r²SCAN shifted to the HSE06 gap predicts that AgAsF6 (R-3) has a refractive index in the long-wavelength limit of 1.49, an electronic contribution to the dielectric constant of 2.21, a n(589 nm) of 1.50, an optical anisotropy Δn in the long-wavelength limit of 0.004, a birefringence value (Δn) at λ = 589 nm of 0.005 and an Abbe number Vd of 65. r²SCAN shifted to the HSE06 gap predicts that ordered LaIn0.5Al0.5O3 (#14) has a refractive index at 589 nm nearly normal to the ab plane of 2.04, a refractive index along the b axis at 589 nm of 2.05 and a principal refractive index at 589 nm (5° from a) of 2.07. r2SCAN meta-GGA gives YAgZn2 (#63) an average volume per atom of 19 Å³/atom. r2SCAN meta-GGA gives Ca4Ag3Au2 (#164) an E_form of -0.5 eV per atom.